DFT results

According to r²SCAN+rVV10, one HCl molecule on free-standing monolayer h-BN with a ten-atom hole (two fused rings) whose 8 rim atoms each carry one H (the relaxed defect's two sides differ, and one is called the upper, at the transition state for passing through) has a height of its centre of mass above the sheet's mid-plane of -0.12 Å, a lateral distance of its centre of mass from the defect's centre of 0.11 Å, an acute angle between the line from the molecule's Cl to its H and the sheet's normal of 71 degrees, a Bader charge of the molecule of -0.01 e, a shortest distance from the molecule's Cl to the sheet's H of 2.52 Å and a shortest distance from the molecule's H to the sheet's N of 2.32 Å. According to r²SCAN+rVV10, one N2 molecule on free-standing monolayer 1H-MoS2 with one S vacancy in the upper face (chemisorbed) (remark: one such state, which may not be the lowest) has a height of its centre of mass above the sheet's mid-plane of 1.90 Å, a lateral distance of its centre of mass from the defect's centre of 0.00 Å, an acute angle between the molecule's axis and the sheet's normal of 0 degrees, a Bader charge of the molecule of -0.71 e, a shortest distance from the molecule's N to the sheet's Mo of 2.24 Å and a N-N bond length in the molecule of 1.198 Å. At the r²SCAN+rVV10 level, one H2 molecule on free-standing monolayer 1H-WS2 with one S vacancy in the upper face (dissociated and chemisorbed) (remark: one such state, which may not be the lowest) shows a height of its centre of mass above the sheet's mid-plane of 1.18 Å, a lateral distance of its centre of mass from the defect's centre of 0.01 Å, a Bader charge of the molecule's atoms together of -0.61 e, a shortest distance from the molecule's H to the sheet's W of 1.68 Å, a H-H distance between the molecule's formerly bonded atoms of 1.752 Å and a largest displacement of an atom of the sheet of 0.17 Å.